{"formula": "kesterite Cu2ZnGeTe4", "case": "Cl in an interstitial position", "xc": "the study of a defect (r²SCAN, against HSE06's band edges)", "defect formation energy at mid-gap under the most favorable growth conditions [eV]": 2.73, "interstitial formation energy at mid-gap (elemental reference) [eV]": 1.22}
{"formula": "NaCr3O8", "sg": "C2/m", "xc": "r²SCAN+U", "shear modulus of elasticity [GPa]": 31, "Young's modulus E [GPa]": 75}
{"formula": "Cu5Sn2Te7", "sg": "C2", "xc": "r²SCAN+rVV10", "formation energy from the elements [eV per atom]": -0.2}
{"formula": "Ti5Sn2N3", "sg": "R-3m", "case": "dilute Cl dopant", "xc": "DFT (r2SCAN)", "heat of solution of chlorine on the nitrogen sublattice [eV]": 0.21, "ΔH_sol(Cl on N site) at saturation [eV]": 2.61, "ΔV per Cl-for-N substitution [Å^3]": 13.2}
{"formula": "HfTi2N3", "sg": "Immm", "xc": "DFT (r2SCAN)", "particle elongation (Gibbs–Wulff construction)": 1, "equilibrium crystal shape (ECS) flatness": 1, "percentage of total facet area from the dominant form in the equilibrium morphology [%]": 66, "Wulff-averaged surface energy [J/m2]": 1.54, "formation energy of a 5 nm nanoparticle [eV per atom]": -1.755, "sphericity of the Wulff shape": 0.81}
{"formula": "MnPd7P2", "sg": "I4/mmm", "case": "(116) face", "xc": "DFT (r2SCAN)", "surface energy per unit area [J/m2]": 1.3}
{"formula": "W2OsB2", "sg": "Pnnm", "case": "(010) surface", "xc": "DFT (r2SCAN)", "surface energy per unit area [J/m2]": 2.8}
{"formula": "Ba16Zn8OsW7O48", "sg": "Fm-3m", "xc": "DFT (r2SCAN)", "remark": "the magnetic order is undecided", "net magnetic moment μ [μB per atom]": 0.0}
{"formula": "CsHgBr3", "sg": "C2/c", "case": "(010) face", "xc": "r²SCAN+rVV10", "CO adsorption energy E_ads from the exchange-correlation functional used in this trial [eV]": -0.244}
{"formula": "Mg3Zn12GeTe16", "sg": "I-4m2", "xc": "HSEsol", "calculated SOC-corrected band gap [eV]": 1.12, "density ρ [g/cm³]": 5.24, "decomposition energy ΔEd (compound minus competing phases) [meV/atom]": 43}
{"formula": "TaPt12Sn3", "sg": "P4/mmm", "case": "(114) face", "xc": "RPBE", "DFT-RPBE adsorption energy E_ads of O [eV]": -0.29, "DFT-RPBE adsorption energy E_ads of C [eV]": 2.46, "difference in energy of adsorption (C minus O) at the GGA-RPBE level [eV]": 2.75}
{"formula": "LiTl3O2", "sg": "C2/m", "xc": "DFT (r2SCAN)", "absolute CBM offset between spin channels [eV]": 0.00, "interband spacing to the next-higher band at the electron band edge [eV]": 1.02, "smallest separation ΔE_min to the next band for near-edge hole states [eV]": 0.22, "minimum eigenvalue of the hole effective-mass tensor [m_0]": 0.81, "hole effective mass in the heaviest direction [m_0]": 2.39, "absolute VBM offset between spin channels [eV]": 0.00}
{"formula": "CdBeS2", "sg": "Pna2_1", "xc": "r²SCAN+rVV10", "formation energy from the elements [eV per atom]": -1.0}
{"formula": "Ga15HfSe40", "sg": "P1", "xc": "hybrid DFT (HSE06)", "calculated VBM–CBM gap [eV]": 0.9}
{"formula": "TlSn2Br5", "sg": "I4/mcm", "case": "(101) face", "xc": "the study of adsorption in HSE06+D4 (starting from r²SCAN+rVV10's structures)", "CO adsorption energy (HSE06+D4) [eV]": -0.24}
{"formula": "LiGa2AsSe2", "sg": "I-4m2", "case": "(001) face", "xc": "r²SCAN+rVV10", "remark": "may be polar", "surface energy per unit area [J/m2]": 1.2}